Computed values

1. solid Fe(C5H3BrI)(C5H5) (C5H3BrI has SMILES Brc1c[cH-]cc1I), molecular solid, space group P212121, 4 formula units in the primitive cell: rev-vdW-DF2 (remark: this method missed its lab check on differences between like compounds; melting and decomposition are ignored; this method overstates metal-organics' vapor pressures, on average over tenfold; this functional's sublimation energies depend on the pseudopotentials) log10 of the vapor pressure in Pa (25 °C) -1.0, log10 of the vapor pressure in Pa (50 °C) 0.3, log10 of the vapor pressure in Pa (100 °C) 2.4, log10 of the vapor pressure in Pa (150 °C) 4.0, sublimation temperature at a vapor pressure of 1 Torr 366 K
2. solid Hf2(acac)2(OiPr)6, molecular solid, space group P-1, 1 formula unit in the primitive cell, assumed isostructural with the zirconium analog: PBE0-D4//rev-vdW-DF2 (remark: the same calculation in rev-vdW-DF2 missed its lab check on differences between like compounds; melting and decomposition are ignored; this method overstates metal-organics' vapor pressures, on average over tenfold) log10 of the vapor pressure in Pa (25 °C) -0.8, log10 of the vapor pressure in Pa (100 °C) 3.9, log10 of the vapor pressure in Pa (150 °C) 6.1, log10 of the vapor pressure in Pa (200 °C) 7.8, sublimation temperature at a vapor pressure of 1 Torr 340 K